MgHfPt (P4/nmm)
functional: r²SCAN
states at Fermi level with spin-orbit coupling: 0.56 per eV per atom
cohesive energy with spin-orbit coupling: 5.08 eV/atom

Sc2CoSb (P2_1/m, monoclinic)
functional: r²SCAN
states at Fermi level with spin-orbit coupling: 0.05 per eV per atom

Y6BiSe3S2 (C2/m, monoclinic)
functional: r²SCAN
states at Fermi level with spin-orbit coupling: 0.44 per eV per atom

La4SiTe2S (P2/m, monoclinic)
functional: r2SCAN+rVV10
states at Fermi level with spin-orbit coupling: 0.42 per eV per atom